Calculated properties

Compound	Space group	Case	Theory	Remark	Result
paracostibite CoSbS	-	-	r²SCAN	-	rigidity modulus 91 GPa; E-modulus 218 GPa
Fe5Co	Cmmm	-	r²SCAN	-	E_form -0.09 eV/atom
SrAl2As2O7	R-3	-	diffusion Monte Carlo on cohesion (with LDA's fixed nodes, against r2SCAN)	-	change in cohesive energy on going from DFT to diffusion QMC 0.00 eV/atom
Fe2MnGa	Immm	(112) surface	r²SCAN	-	γ_surf 1.69 J m-2
CaZn2Sb2	P-3m1	-	r²SCAN	-	magnetic moment per atom 0.00 μB/atom
Cu2FeI4	I-42m	-	r2SCAN+U	-	E_form -0.39 eV/atom
Sc3OsO	Cmcm	-	r²SCAN	-	rigidity modulus 50.3 GPa; E-modulus 134 GPa
CaAl2O4	P21/c	(10-1) surface	r²SCAN	perhaps lowered by a distortion	γ_surf 1.31 J m-2
MgMn2SnO6	R3	-	r2SCAN+U	-	cell volume per atom 10.8 Å³/atom
K4Hf5O12	P-3m1	-	HSE	-	calculated min. direct gap 4.73 eV
CaMoF6	R-3	-	derived from the RPA on the spins' coupling (on r2SCAN+U's orbitals)	too small to rank the orders	RPA stabilization energy of the lowest antiferro- or ferrimagnetic order over FM 0.0 meV per magnetic atom
SrRuO4	I41/a	(213) surface	r²SCAN	-	γ_surf 0.59 J m-2
Li3TlCl6	R3	-	r²SCAN	-	bulk modulus B 28 GPa
La2IrO6	P212121	-	r²SCAN	-	magnetic moment per atom 0.00 μB/atom
Mg14ZnMnO16	P4/mmm	-	r2SCAN+U	-	density 3.94 g/cm³; energy relative to the most stable decomposition products 13 meV/atom
half-Heusler TiPtGe	F-43m	start: r²SCAN	G₀W₀@r2SCAN	-	smallest direct quasiparticle gap from G0W0 on top of r2SCAN 2.06 eV; lowest direct bandgap relative to the fundamental bandgap (one-shot GW from r2SCAN) 0.86 eV